DFT results

With r2SCAN+rVV10, we obtain for the reaction Si-CH3 + HCl → Si-Cl + CH4 of one molecule with one Si-CH3 bond in hydrogenated amorphous silicon carbonitride (SiCN:H) with 39% H (modelled as Si36N22C28H54) (at one 1.87 Å bond picked as typical, with the attacked Si bonded to 1 H and 3 C, and the leaving C to 3 H and 1 Si at angles of 105°, 113° and 114° to the bond, with the molecule beside it, before it reacts) (remark: the glass is a bond-switching model) an internuclear distance r between the attacked silicon and the leaving carbon of 1.87 Å, an interatomic distance from the attacked Si center to the Cl of the reacting molecule of 5.20 Å, a distance of the transferred hydrogen atom from the molecule's chlorine atom of 1.37 Å and a leaving C–transferred H separation of 5.12 Å.